{"compound": "HPoY", "space_group": "#187", "method": "r²SCAN", "EFG Vzz (Po) [×10²¹ V/m²]": 19.9, "η of the EFG at Po": 0.00}
{"compound": "Al5Pd2Sr", "space_group": "#71", "method": "r²SCAN", "EFG Vzz (Sr) [×10²¹ V/m²]": 6.45, "η of the EFG at Sr": 0.13, "absolute value of eQV_zz/h at the strontium nucleus [MHz]": 47.5, "highest ν_NQR(Sr) [MHz]": 7.91, "EFG Vzz (Pd) [×10²¹ V/m²]": -0.79, "η of the EFG at Pd": 0.51}
{"compound": "Y2Pd3Ag2", "space_group": "C2/m", "method": "r²SCAN", "EFG Vzz (Y) [×10²¹ V/m²]": -4.46, "η of the EFG at Y": 0.86, "EFG Vzz (Ag) [×10²¹ V/m²]": -5.22, "η of the EFG at Ag": 0.55}
{"compound": "As3SbSi2Zn2", "space_group": "#5", "method": "r²SCAN", "EFG Vzz (Sb) [×10²¹ V/m²]": -24.6, "η of the EFG at Sb": 0.76, "absolute value of eQV_zz/h at the antimony nucleus [MHz]": 323, "highest ν_NQR(Sb) [MHz]": 88.9}